DFT results

r²SCAN-D4//ωB97X-D3(BJ) predicts that gaseous Fe(OAc)3⁺ (triplet, cation of: tris(acetato)iron) (remark: the quintet is spin-contaminated, so the true gap may differ much) has an electronic energy of the S = 2 state relative to the S = 1 state of 1.10 eV.